Simulation summary

formula  symmetry  system  functional  result
orthorhombic NiGe  -  uniaxial strain ε = -1.5% along [010]  r2SCAN  maximum first-shell Ni–neighbour separation r_max 2.821 Å; mean lateral strain ε_lat 0.638 %
VNb₃C₂P₂  #156  -  BEEF-vdW  DOS near EF (about ±0.2 eV) 0.396 states/eV per atom